Simulation summary

Crystal, Symmetry, Case, Functional, Remark, Result
tetragonal SnHfSi2O8, "I-4m2, tetragonal", "-3.6% biaxial strain in the (001) plane, other dimensions held", PBE, -, lowest optical phonon at the zone centre (negative if imaginary) 65.05 cm⁻¹
hexagonal ZrN, "P63/mmc, hexagonal", "+1% uniaxial strain along [0001], other dimensions held", SevenNet-l3i5 (machine-learned potential), -, lowest optical phonon at the zone centre (negative if imaginary) 164.0 cm⁻¹
rhombohedral ZnMgTe2, "R3m, rhombohedral", -1% uniaxial strain along [11-20], PBEsol, -, "energy relative to the unstrained cell 0.478 meV/atom; uniaxial stress, positive in tension -0.479 GPa"
orthorhombic Ti2NF2Cl, "Pmmm, orthorhombic", -, PBEsol, -, density of states within about 0.2 eV of the Fermi level 0.420 states/eV per atom
tetragonal Zn4KAs3, "P4/mmm, tetragonal", -, HSE06, -, theoretical smallest direct gap 0.817 eV
Ru9Pt, P-6m2, at 3 GPa, PBEsol, -, density of states within about 0.2 eV of the Fermi level 0.841 states/eV per atom
trigonal HgCdSe2, "P3m1, trigonal", -, PET-MAD-S 1.6 (machine-learned potential), -, volume 29 Å³/atom
tetragonal MoWO6, "P4mm, tetragonal", at 3 GPa, PBE, -, lowest optical phonon at the zone centre (negative if imaginary) -296.3 cm⁻¹
tetragonal IrLaGe, "I41md, tetragonal", +1.6% uniaxial strain along [001], PET-OMat-S (machine-learned potential), -, volume 23 Å³/atom
hexagonal MoTiN2, "P63/mmc, hexagonal", -1% biaxial strain in the (0001) plane, MACE-MPA-0 (machine-learned potential), -, "energy relative to the unstrained cell 4.726 meV/atom; mean in-plane stress, positive in tension -7.809 GPa"
rhombohedral GaInNAs, "R3m, rhombohedral", -, PET-OMat-S (machine-learned potential), -, energy of formation 0.2 eV/atom
hexagonal HfC, "P63/mmc, hexagonal", started as wurtzite, LDA, doubtful: it includes the strain energy of another functional's geometry, energy relative to the rocksalt structure 338.1 meV/atom
rhombohedral AlGaIn2N4, "R3m, rhombohedral", -, mBJ, -, mean electron mass 0.19 m_e
monoclinic Ni4PtCoFe4, "Pm, monoclinic", +3% biaxial strain in the (001) plane, PBE, -, volume 12 Å³/atom
orthorhombic SbSeI, "Pnma, orthorhombic", -0.5% uniaxial strain along [100], PBEsol+D3(BJ), -, mean electron mass 0.24 m_e
SnGeSi2O8, Cmmm, -, PBEsol, -, mean electron mass 0.28 m_e